First-principles data

formula & symmetry & theory & remark & formation energy [eV per atom] \\
\hline
CoHfRuSi & No. 216 & MACE-MPA-0 (machine-learned potential) & - & -0.60 \\
Hg₂Pb₃SSe₄ & No. 160 & r2SCAN & - & -0.37 \\
Ba₂O₆PbSn & No. 12 & r2SCAN & - & -2.18 \\
In2CdF4 & I4/mmm & vdW-DF2 & - & -2.21 \\
AlB2-type B₂Y & No. 191 & RPA@r2SCAN & doubtful: it includes the strain energy of another functional's geometry & -0.67 \\
PtBiTe & Pmn21 & vdW-DF-cx & - & -0.21 \\
Cs2SeI4 & I4/mmm & PBEsol & - & -1.08 \\
BrHPbSe & No. 12 & r2SCAN+rVV10 & - & -0.62 \\
Al₂Cs₂P₂S & No. 12 & SCAN & doubtful: it includes the strain energy of another functional's geometry & -0.99 \\
Mg₄S₂Se₂TeZn & No. 8 & PBEsol & - & -1.08 \\
MgPbSnTe₃ & No. 44 & MACE-MPA-0 (machine-learned potential) & - & -0.51 \\
LaMg₂Zn₄ & No. 139 & PBEsol & - & -0.22 \\
Ca2AgO6I & R3 & MACE-MPA-0+D3(BJ) (machine-learned potential) & - & -1.76 \\
Ca₅MgSe₆ & No. 8 & r2SCAN & - & -1.91 \\
PN2F5 & Immm & r2SCAN & doubtful: it includes the strain energy of another functional's geometry & -1.97 \\
CuV₂Zn & No. 99 & HSE06 & doubtful: it includes the strain energy of another functional's geometry & 0.10 \\
S₅SeSr₆ & No. 12 & r2SCAN & - & -2.47 \\
Br₄CsH₂Rb & No. 97 & r2SCAN & - & -1.27 \\
Nb₂Si₂Ta & No. 127 & HSE06 & - & -0.77 \\
Li₃SbSe₄ & No. 121 & LDA & - & -0.73 \\
HgPdSc₄ & No. 123 & r2SCAN+rVV10 & - & -0.45 \\
AsFe₅Si & No. 123 & PBEsol & - & -0.13 \\
Br₆MnPt & No. 148 & PET-OMat-S (machine-learned potential) & - & -0.56 \\
Cd3HgZn2Te6 & P3m1 & r2SCAN+D3(BJ) & - & -0.45 \\